First-principles data

| formula | symmetry | case | theory | calculated energy band gap [eV] |
|---|---|---|---|---|
| trigonal Mg$_2$SeTe | P3m1 | shear strain of +2.25% between the [0001] and [1$\bar{1}$00] directions | PBE0 | 3.28 |
| orthorhombic Ge$_3$Pb$_2$C$_3$ | Fmm2 | - | GGA-PBEsol | 0.00 |